| Compound | Symmetry | Functional | Result |
|---|---|---|---|
| tetragonal TiCuAu | I4mm, tetragonal | DFT (r2SCAN) | average interband contribution to Im(ε) in the 800–2500 nm range 28 |
| orthorhombic PbLuCuS3 | Cmcm, orthorhombic | DFT (r2SCAN) | nearest-neighbour Cu–S distance 2.31 Å; nearest-neighbour Lu–S distance 2.69 Å; nearest-neighbour Pb–S distance 3.01 Å |